Simulation summary

With LAK, we obtain for orthorhombic Nb$_{3}$MoRu$_{2}$ (Cmmm) a density of states N(E) averaged over approximately E$_{F}$ ± 0.2 eV of 0.615 states/eV per atom. With optPBE-vdW, we obtain for tetragonal TaAuPtPd (I-4m2) a density of states N(E) averaged over approximately E$_{F}$ ± 0.2 eV of 0.877 states/eV per atom and a mean magnitude of the group velocity on the Fermi surface of 2.505 10⁵ m/s. With r²SCAN+SOC, we obtain for monoclinic Ti$_{2}$VGeSi$_{5}$ (C2) a density of states N(E) averaged over approximately E$_{F}$ ± 0.2 eV of 0.325 states/eV per atom. With AM05, we obtain for monoclinic Sc$_{2}$MoAl$_{2}$Ga (C2/m) (+5.4% shear strain between [010] and [100]) a density of states N(E) averaged over approximately E$_{F}$ ± 0.2 eV of 0.776 states/eV per atom. Calculations on monoclinic TaWRu$_{4}$Rh$_{2}$ (C2/m) with DFT (PBEsol) yield a density of states N(E) averaged over approximately E$_{F}$ ± 0.2 eV of 0.863 states/eV per atom, a modulus of rigidity (Hill average) of 159.3 GPa, an E$_{Hill}$ of 409.6 GPa, a Poisson's ratio from the Hill-averaged bulk and shear moduli of 0.286, a longitudinal acoustic velocity (polycrystalline average) of 6.076 km/s and a polycrystalline transverse sound velocity of 3.328 km/s. Calculations on MAX-phase Mo$_{2}$GaC with hybrid DFT (HSE06) yield a density of states N(E) averaged over approximately E$_{F}$ ± 0.2 eV of 0.439 states/eV per atom. With hybrid DFT (HSE06), we obtain for BaCu4As2 (Cmmm) a density of states N(E) averaged over approximately E$_{F}$ ± 0.2 eV of 0.283 states/eV per atom. With DFT (r2SCAN), we obtain for CsCl-type PdIn (+1.5% uniaxial strain along [111]) a density of states N(E) averaged over approximately E$_{F}$ ± 0.2 eV of 0.313 states/eV per atom, a mean magnitude of the group velocity on the Fermi surface of 11.10 10⁵ m/s, a strain energy E$_{s}$ of 1.341 meV per atom and a σ (uniaxial, tension positive) of 2.000 GPa. With SCAN, we obtain for cubic V$_{6}$CuPd (Pm-3) a density of states N(E) averaged over approximately E$_{F}$ ± 0.2 eV of 1.258 states/eV per atom. Calculations on tetragonal WMnAl (I4mm) with DFT-LDA yield a density of states N(E) averaged over approximately E$_{F}$ ± 0.2 eV of 0.408 states/eV per atom and a mean magnitude of the group velocity on the Fermi surface of 3.491 10⁵ m/s. Calculations on tetragonal Cu$_{3}$GaS$_{4}$ (I-42m) with MS-B86bl yield a density of states N(E) averaged over approximately E$_{F}$ ± 0.2 eV of 0.680 states/eV per atom. With WC, we obtain for CsCl-type RuSi (Pm-3m) (-2.4% uniaxial strain along [111]) a density of states N(E) averaged over approximately E$_{F}$ ± 0.2 eV of 0.104 states/eV per atom. With rMS-RPBEl, we obtain for SrAgBi (P-6m2) a density of states N(E) averaged over approximately E$_{F}$ ± 0.2 eV of 0.216 states/eV per atom and a mean magnitude of the group velocity on the Fermi surface of 3.940 10⁵ m/s. With TM, we obtain for Ti2AgAl3 (Cmmm) (-0.75% biaxial strain in the (010) plane) a density of states N(E) averaged over approximately E$_{F}$ ± 0.2 eV of 0.478 states/eV per atom, a strain energy E$_{s}$ of 1.409 meV per atom and a mean in-plane stress (negative in compression) of -1.697 GPa. With hybrid DFT (HSE06), we obtain for Si3C (P3m1) (at 10 GPa) a density of states N(E) averaged over approximately E$_{F}$ ± 0.2 eV of 0.181 states/eV per atom and a mean magnitude of the group velocity on the Fermi surface of 5.937 10⁵ m/s. With DFT (r2SCAN), we obtain for Nb3W5 (Im-3m) (on the lattice of V3W5) a density of states N(E) averaged over approximately E$_{F}$ ± 0.2 eV of 0.404 states/eV per atom.